Calculated properties

At the LAK on r²SCAN geometries level, an O atom (bonded to 1 In and 2 Ga at 1.86 to 2.14 Å) in amorphous InGaZnO4 generated with a cooling rate of 270 K/ps (sample 6, generated by quenching, no defect introduced) (remark: such values missed their lab check; a learned potential made the glass) shows a ¹⁷O quadrupole coupling constant (C_Q) of 4.44 MHz.